According to DFT-PBEsol, Cs2 Ge1 I6 Sn1 [P4/m] (uniaxial [100] strain of -1%) has a volume of 42.7 Å³ per atom. At the DFT-r2SCAN level, a sheet of Pt1 Se4 Sn1 (biaxial strain ε∥ = +1%) shows a calculated smallest direct gap of 1.519 eV. At the DFT (LDA) level, ordered Zr₀.₅Hf₀.₅O₂ [P4̄m2] (under 9 GPa) shows a calculated smallest direct gap of 4.269 eV. According to PBE+U, Mn2Tc2O7 [I41/amd] has a lattice constant a of 7.132 Å and a lattice constant c of 10.12 Å. At the BLYP level, ordered PbS₀.₅Se₀.₅ [P4/mmm] (uniaxial [001] strain of +3%, laterally clamped) shows a lowest optical phonon at the zone centre (negative if imaginary) of -84.84 cm⁻¹. At the DFT-PBE level, Cd2PI [P3m1] shows a calculated band gap of 0.15 eV. According to DFT-PBE, MgAl [Fd-3m] has a density of states within about 0.4 eV of the Fermi level of 0.433 states/eV per atom. According to HSE06@PBE, K2GeF6 [P-3m1] (-0.75% uniaxial strain along [0001]) has a calculated smallest direct gap of 8.476 eV. According to PET-OMat-S (machine-learned potential), ZrSiC2 [P63mc] (-1% biaxial strain in the (10-10) plane) has a volume of 13.4 Å³ per atom. According to DFT-r2SCAN, ordered Ta₀.₂₅Nb₀.₇₅O₂ [Pmmm] (+1% isotropic strain within the (001) plane) has a lattice constant a of 2.927 Å, a lattice constant b of 7.051 Å, a lattice constant c of 6.961 Å, a density of 6.792 g/cm³, a mean distance to the nearest neighbour of 2.021 Å and a shortest distance from Ta to its first shell of neighbours of 1.989 Å. At the MACE-MPA-0 (machine-learned potential) level, Al2 La1 O6 Ti1 [P4/mmm] shows a shear modulus (Hill average) of 107.3 GPa, a Young's modulus (Hill average) of 271.2 GPa, an elastic constant C11 of 342.2 GPa, an elastic constant C12 of 139.5 GPa, an elastic constant C13 of 110.0 GPa and an elastic constant C33 of 323.6 GPa. When TaS2 (P-3m1) is measured, a = 3.36, c = 5.9 Å (octahedral coordination) and the density is 7.1 g/cm³ (1s, pycnometry). According to PBE+D3(BJ), 1T-tantalum(IV) sulfide [P3̄m1] has a lattice constant a of 3.327 Å, a lattice constant c of 5.782 Å, a density of 7.341 g/cm³ and a mean distance to the nearest neighbour of 2.466 Å. At the DFT-PBEsol level, I2 K1 Tl1 [P3̄m1] shows an energy of formation of -1.17 eV per atom. At the DFT-PBE level, Nb1 O4 Ti1 [P4̄m2] shows a volume of 10.6 Å³ per atom. At the r2SCAN+D3(BJ)-ATM level, indium oxyfluoride (InOF) [Fddd] shows an energy of formation of -2.33 eV per atom. At the DFT-PBEsol level, NbMn2Al [Fm-3m] (-0.5% biaxial strain in the (001) plane) shows a net moment of 0.50 μB per atom.